DFT results

1. OsO2 (space group Pa-3), r2SCAN structure: HSE06 hybrid DFT mean Fermi velocity 4.20 ×10⁵ m/s
2. zirconium nickel silicide (ZrNiSi) (space group Pnma), r2SCAN structure, axes b < a < c: LAK mean Fermi velocity 2.85 ×10⁵ m/s
3. Lu-Ni-Ga compound LuNiGa (space group Pnma), r2SCAN structure, axes b < a < c: DFT (PBEsol) mean Fermi velocity 4.13 ×10⁵ m/s
4. barium aluminum germanide (Ba$_{3}$Al$_{2}$Ge$_{2}$) (space group Immm), r2SCAN structure, axes a < b < c: HSE06 hybrid DFT mean Fermi velocity 4.36 ×10⁵ m/s
5. antiperovskite Y$_{3}$TlC, r2SCAN structure: DFT (PBEsol) (remark: its Fermi surface is small, so slight doping could change this greatly) mean Fermi velocity 1.94 ×10⁵ m/s
6. LaPt2B (space group P6222), r2SCAN structure: r²SCAN + SOC mean Fermi velocity 4.11 ×10⁵ m/s
7. molybdenum boride (Mo$_{3}$B$_{2}$) (space group P4/mbm), r2SCAN structure: r2SCAN meta-GGA mean Fermi velocity 6.01 ×10⁵ m/s
8. antiperovskite Ti$_{3}$InC (space group Pm$\bar{3}$m), r2SCAN structure: r²SCAN + SOC mean Fermi velocity 2.78 ×10⁵ m/s
9. Pd3Pb (space group Pm-3m), r2SCAN structure: r²SCAN + SOC mean Fermi velocity 3.60 ×10⁵ m/s
10. TaRhTe4 (space group Pmn21), r2SCAN structure, axes a < b < c: r2SCAN meta-GGA (remark: without dispersion, so weakly bound layers or chains may lie too far apart; its Fermi surface is small, so slight doping could change this greatly) mean Fermi velocity 2.70 ×10⁵ m/s
11. half-Heusler LiInSn, r2SCAN structure: HSE06 hybrid DFT (remark: its Fermi surface is small, so slight doping could change this greatly) mean Fermi velocity 4.80 ×10⁵ m/s
12. rhenium boride (Re$_{7}$B$_{3}$) (space group P6$_{3}$mc), r2SCAN structure: DFT (PBEsol) mean Fermi velocity 3.09 ×10⁵ m/s
13. yttrium rhodium boride (YRh$_{4}$B$_{4}$) (space group P4$_{2}$/nmc), r2SCAN structure: r²SCAN + SOC mean Fermi velocity 3.79 ×10⁵ m/s
14. lanthanum rhodium silicide (La$_{2}$RhSi$_{3}$) (space group P6/mmm), r2SCAN structure: DFT (PBEsol) mean Fermi velocity 4.31 ×10⁵ m/s
15. yttrium tungsten boride (Y$_{3}$WB$_{7}$) (space group Cmcm), r2SCAN structure, axes a < c < b: DFT (PBEsol) mean Fermi velocity 3.05 ×10⁵ m/s
16. titanium arsenide (TiAs$_{2}$) (space group Pnnm), r2SCAN structure, axes c < a < b: DFT (PBEsol) mean Fermi velocity 3.43 ×10⁵ m/s
17. Zr-Ga compound ZrGa (space group I4$_{1}$/amd), r2SCAN structure: r²SCAN + SOC mean Fermi velocity 4.23 ×10⁵ m/s
18. lanthanum lead phosphide (La$_{5}$Pb$_{3}$P) (space group P6$_{3}$/mcm), r2SCAN structure: HSE06 hybrid DFT (remark: its Fermi surface is small, so slight doping could change this greatly; this method found a gap on its coarse mesh, which may be false) mean Fermi velocity 2.37 ×10⁵ m/s
19. rocksalt YTe, r2SCAN structure: HSE06 hybrid DFT (remark: without dispersion, so weakly bound layers or chains may lie too far apart; the lattice has imaginary phonons at 295 K in one or more functionals) mean Fermi velocity 9.31 ×10⁵ m/s
20. Ba7Al4Ge9 (space group Fmm2), r2SCAN structure, axes c < a < b: DFT (PBEsol) mean Fermi velocity 3.07 ×10⁵ m/s
21. YMo6Se8 (space group R-3), r2SCAN structure: LAK mean Fermi velocity 1.50 ×10⁵ m/s
22. Zr-In compound ZrIn$_{3}$ (space group I4/mmm), r2SCAN structure: DFT (PBEsol) mean Fermi velocity 7.20 ×10⁵ m/s
23. 3R-Ta$_{2}$CS$_{2}$, r2SCAN structure: r2SCAN meta-GGA (remark: without dispersion, so weakly bound layers or chains may lie too far apart) mean Fermi velocity 6.62 ×10⁵ m/s
24. Hf-Ga compound HfGa$_{2}$ (space group I4$_{1}$/amd), r2SCAN structure: r2SCAN meta-GGA mean Fermi velocity 6.55 ×10⁵ m/s
25. zirconium copper silicide (Zr$_{3}$Cu$_{4}$Si$_{4}$) (space group Immm), r2SCAN structure, axes a < b < c: r2SCAN meta-GGA mean Fermi velocity 4.44 ×10⁵ m/s
26. Nb-Pd compound NbPd$_{2}$ (space group Immm), r2SCAN structure, axes a < b < c: r2SCAN meta-GGA mean Fermi velocity 6.21 ×10⁵ m/s
27. La-Pd-Cd compound LaPdCd (space group P$\bar{6}$2m), r2SCAN structure: HSE06 hybrid DFT mean Fermi velocity 4.76 ×10⁵ m/s
28. lithium zinc silicide (Li$_{2}$ZnSi) (space group P6$_{3}$/mmc), r2SCAN structure: r2SCAN meta-GGA mean Fermi velocity 7.77 ×10⁵ m/s
29. Sr-Cd-Ga compound SrCd$_{2}$Ga$_{2}$ (space group I4/mmm), r2SCAN structure: r2SCAN meta-GGA mean Fermi velocity 9.70 ×10⁵ m/s
30. yttrium molybdenum silicide (Y$_{2}$Mo$_{3}$Si$_{4}$) (space group P2$_{1}$/c), r2SCAN structure, axes c < a < b: LAK mean Fermi velocity 2.55 ×10⁵ m/s
31. Ca-Cu compound CaCu (space group P2$_{1}$/m), r2SCAN structure, axes b < a < c: r2SCAN meta-GGA mean Fermi velocity 5.47 ×10⁵ m/s
32. Pb (space group Fm$\bar{3}$m), r2SCAN structure: r2SCAN meta-GGA mean Fermi velocity 14.9 ×10⁵ m/s